Fe5GaIn2 (P4/mmm, tetragonal), at 10 GPa / GAM / calculated E_gap 0.0 eV
ZrSPo (Pnma, orthorhombic), under uniaxial strain of +1% in the [100] direction / rVV10 / average volume per atom 29 A^3/atom